Simulation summary

Task: estimate the r2SCAN meta-GGA result for diffusion of interstitial Ga in theta-alumina [C2/m] (path: the lowest for long-range travel along one line, charge +1) (remark: a rival form or path lies close; not checked against measurements).
Answer: migration barrier at a hydrostatic volumetric strain of -1.5% 0.551 eV, migration barrier at a hydrostatic volumetric strain of +1.5% 0.608 eV, migration barrier E_m (ε_biaxial = -2%, (001) plane) 0.773 eV, migration barrier E_m (ε_biaxial = +2%, (001) plane) 0.512 eV, diffusion barrier under uniaxial [100] loading, strain -1% 0.562 eV and diffusion barrier under uniaxial [100] loading, strain +1% 0.588 eV

Task: estimate the HSE06 hybrid DFT result for an O-site vacancy in cubic yttrium oxide [Ia-3] (lowest formation energy configuration for each q) (remark: the supercell may bias an open shell's anisotropy; not checked against measurements).
Answer: algebraically smallest eigenvalue of P_ij, the elastic dipole tensor, in the +1 charge state with E_F at the valence-band edge (positive if the crystal expands) -0.1 eV, middle principal elastic dipole moment at charge +1, Fermi level at VBM (sign convention: positive expands the crystal) 1.0 eV and P_1 in the +1 charge state for E_F = E_v (elastic dipole principal values ordered P_1 ≥ P_2 ≥ P_3, positive for dilatation of the crystal) 1.8 eV